First-principles data

According to transition-state theory on r2SCAN+rVV10, the reaction Ru(PhEt)(Et-chd) → Ru(PhEt)* + Et-chd* (Ru(PhEt)(Et-chd) = (1-ethyl-1,4-cyclohexadiene)(ethylbenzene)ruthenium) at a full inhibitor layer of ethanol (bound by EtOH → C2H5O* + ½ H2; 6.7 per nm²), less one molecule per cell, on TiN(100) (clean surface) (1.78 nm² supercell, gas pressure 10 Pa) (remark: not checked against measurements; from a constrained structure, not a true saddle; its electronic state is in doubt; with estimated vibrations) has a lg(A/s⁻¹) for the forward reaction of the adsorbed reactant, T = 250 °C of 13.9 and a decadic logarithm of the rate coefficient in s⁻¹ for reaction out of the adsorbed state at 250 °C of -35.5. According to r2SCAN with HSE06 band edges, a Se-on-O substitution in rutile SnO2 has a zero-phonon line (ZPL) for hole capture at q = 0 of 1.50 eV, a Franck-Condon shift dFC for capture of a hole by a center of charge 0 of 0.64 eV, a ⟨ħω⟩ (h⁺ capture, initial q = 0) of 48 meV, a lower bound on the HR factor for hole capture at charge 0 of 13.2, a classical barrier ΔEb for non-radiative hole capture in the 0 charge state of 0.30 eV and an emission FWHM at 300 K for hole capture in charge state 0 of 0.48 eV. According to transition-state theory on optB88-vdW//r2SCAN+rVV10, tricarbonyl(trimethylenemethane)ruthenium adsorbed on a full inhibitor layer of methanesulfonic acid (bound by MeSO3H + OH* → CH3SO3* + H2O; 0.7 per nm²) on methylated a-SiO2 representing SiOCH, with surface densities of 2.8 nm⁻² for Si-CH3 and 1.4 nm⁻² for OH (1.45 nm² supercell) (remark: not checked against measurements; one patch of a glass that a learned potential made; the slab may have a lower form; with estimated vibrations) has a decadic logarithm of the molecular desorption rate constant in s⁻¹ at 150 °C of 11.2 and a decadic logarithm of the molecular desorption rate constant in s⁻¹ at 250 °C of 12.4. At the r2SCAN+rVV10 level, the (111) surface of non-polar orthorhombic (Pbcn) HfO2 (with water at a chemical potential of -1.5 eV from a free molecule's energy at 0 K, lowest termination found) (remark: this method missed its lab check) shows a surface energy of 1.36 J/m². At the transition-state theory on rev-vdW-DF2//r2SCAN+rVV10 level, the reaction O-[C4H12NSi]* + TiCl4 → O-TiCl3* + [C4H12NSi]Cl* at a full inhibitor layer of bis(dimethylamino)dimethylsilane (bound by SiMe2(NMe2)2 + H* → SiC4H12N* + C2H7N; 2.0 per nm²) on amorphous TiO2 with 4.1 OH per 100 Å² of surface (1.46 nm² supercell, gas pressure 10 Pa) (remark: not checked against measurements; one patch of a glass that a learned potential made; with estimated vibrations) shows a decadic logarithm of the rate coefficient in s⁻¹ for reaction out of the adsorbed state at 250 °C of 2.4. At the CCSD(T)//ωB97X-D3(BJ) level, dissociative electron ionisation of an isolated C2HCl3 molecule into CHClCCl⁺, atomic chlorine and 2 outgoing electrons (parent molecule: trichloroethylene) shows a thermochemical threshold at 0 K of 12.49 eV. At the DFT (r2SCAN) level, a native P interstitial in 3C-GaP (defect charge of -1) shows a mean QTAIM charge q(Ga) of 2 atoms 4.4 Å from the centre of the defect of 0.81 e, a mean QTAIM charge q(Ga) of 2 atoms 4.5 Å from the centre of the defect of 0.80 e and a mean QTAIM charge q(Ga) of 2 atoms 5.9 Å from the centre of the defect of 0.78 e. According to HSE06 on r2SCAN+rVV10 geometries, antipolar orthorhombic (Pbca) HfO2 with Sr on 9.38% of the cation sites and compensating vacancies on 4.69% of the O sites (stress-free, one quasi-random Hf29Sr3O61 cell) (remark: not checked against measurements; the polar phase is strongly distorted) has an E − E_Pca2_1 of -53.1 meV per formula unit.